Simulation summary

[rigid-ion Morse (force field)] ordered Zn₂Ge₀.₅Si₀.₅O₄ [I-4, tetragonal] (remark: without LO-TO splitting): ω_max(Γ) = 897 cm^-1